DFT results

We ran r2SCAN meta-GGA on a (010) slab of La2RuFeSi4 (Amm2, #38) (6.3 Å thick film) and found that its D(E) averaged from about 0.2 eV below to about 0.2 eV above EF is 0.530 states/eV per atom, its spin polarisation in the vicinity of the Fermi level is 9.29 % and its maximum site-projected spin moment is 2.739 μ_B. When a (100) slab of Ca2Pd6Sb (C2/m, #12) (9.5 Å thick film) is calculated with DFT (PBEsol), the D(E) averaged from about 0.2 eV below to about 0.2 eV above EF is 0.446 states/eV per atom. When a (100) slab of HfAuAg (P4/nmm, #129) (10.3 Å thick film) is calculated with r2SCAN meta-GGA (remark: doubtful), the D(E) averaged from about 0.2 eV below to about 0.2 eV above EF is 0.476 states/eV per atom. When a (10-10) thin film of SmCd2 (thickness ≈ 9 Å, Li substituted for the outermost Cd) is calculated with DFT (PBEsol), the D(E) averaged from about 0.2 eV below to about 0.2 eV above EF is 3.710 states/eV per atom, the spin polarisation in the vicinity of the Fermi level is 80.61 % and the maximum site-projected spin moment is 5.638 μ_B. When Ti2NbSi6 (C222, #21) is calculated with rev-vdW-DF2, the D(E) averaged from about 0.2 eV below to about 0.2 eV above EF is 0.308 states/eV per atom. We ran DFT (PBEsol) on a (001) slab of Ba2MoO4 (I4/mmm, #139) (20.2 Å thick film) and found that its D(E) averaged from about 0.2 eV below to about 0.2 eV above EF is 0.423 states/eV per atom. When a (101) slab of Mg4NiCu (P4/mcc, #124) (4.0 Å thick film) is calculated with r2SCAN+rVV10 (remark: doubtful), the D(E) averaged from about 0.2 eV below to about 0.2 eV above EF is 0.508 states/eV per atom. We ran N12 on Sc3RhCo2Ge3 (Amm2) and found that its D(E) averaged from about 0.2 eV below to about 0.2 eV above EF is 0.546 states/eV per atom. When a (10-10) thin film of FeB2 (thickness ≈ 10 Å, Ru substituted for the outermost Fe) is calculated with r2SCAN meta-GGA, the D(E) averaged from about 0.2 eV below to about 0.2 eV above EF is 0.321 states/eV per atom. When a (110) slab of NbRu2Fe (P4/mmm, #123) (4.4 Å thick film) is calculated with LDA (VWN), the D(E) averaged from about 0.2 eV below to about 0.2 eV above EF is 1.306 states/eV per atom, the spin polarisation in the vicinity of the Fermi level is 0.23 % and the maximum site-projected spin moment is 2.751 μ_B. When a (100) slab of Rh3Ga (I4/mmm, #139) (3.8 Å thick film) is calculated with DFT-LDA, the D(E) averaged from about 0.2 eV below to about 0.2 eV above EF is 1.588 states/eV per atom. We ran DFT (PBEsol) on the (001) surface of MoAl2 (Cmcm) (7.3 Å film) and found that its D(E) averaged from about 0.2 eV below to about 0.2 eV above EF is 0.781 states/eV per atom. When Co2ZnSi (Fm-3m, #225) is calculated with r2SCAN+rVV10 (remark: doubtful: the average over energy may be far from the value at the Fermi level itself, and can even change the other way), the D(E) averaged from about 0.2 eV below to about 0.2 eV above EF is 0.595 states/eV per atom. We ran DFT (PBEsol) on Zr2S3 (C2/m, #12) and found that its D(E) averaged from about 0.2 eV below to about 0.2 eV above EF is 0.446 states/eV per atom. We ran DFT (PBEsol) on Pt3Ni4 (R-3m, #166) and found that its D(E) averaged from about 0.2 eV below to about 0.2 eV above EF is 1.618 states/eV per atom, its spin polarisation in the vicinity of the Fermi level is -55.52 %, its GH is 84.15 GPa, its modulus of elasticity (Hill average) is 226.8 GPa, its C11 is 428.5 GPa and its C12 is 190.0 GPa. We ran WC on a (0001) slab of ZrTi6Ge4 (R-3m, #166) (7.0 Å thick film) and found that its D(E) averaged from about 0.2 eV below to about 0.2 eV above EF is 1.371 states/eV per atom. We ran N12 on the (10-10) surface of Sc4IrCu2Zn (R-3m) (6.6 Å film) and found that its D(E) averaged from about 0.2 eV below to about 0.2 eV above EF is 0.841 states/eV per atom. When an isolated sheet of Ni5SiSe2 (I4/mmm, #139) (1L) is calculated with HSEsol, the D(E) averaged from about 0.2 eV below to about 0.2 eV above EF is 0.401 states/eV per atom. When a (10-10) slab of WNi2 (P6/mmm, #191) (14.0 Å thick film) is calculated with HISS, the D(E) averaged from about 0.2 eV below to about 0.2 eV above EF is 0.612 states/eV per atom. When Zr2N2Te (P6_3/mmc, #194) is calculated with r2SCAN+SOC, the D(E) averaged from about 0.2 eV below to about 0.2 eV above EF is 0.088 states/eV per atom. We ran HSE06 hybrid DFT on Ag3Cu7 (Pmmm, #47) and found that its D(E) averaged from about 0.2 eV below to about 0.2 eV above EF is 0.252 states/eV per atom. When a (101) slab of LaRhAsF (P4/nmm, #129) (10.9 Å thick film) is calculated with r2SCAN meta-GGA, the D(E) averaged from about 0.2 eV below to about 0.2 eV above EF is 0.303 states/eV per atom. When a (010) film of NiCu2Al2 (about 7 Å thick ({001} on the underlying tetragonal axes)) is calculated with r2SCAN meta-GGA (remark: doubtful), the D(E) averaged from about 0.2 eV below to about 0.2 eV above EF is 0.338 states/eV per atom. We ran DFT (PBEsol) on a (100) slab of Mg4Zr5 (I4/mmm, #139) (9.4 Å thick film) and found that its D(E) averaged from about 0.2 eV below to about 0.2 eV above EF is 1.204 states/eV per atom.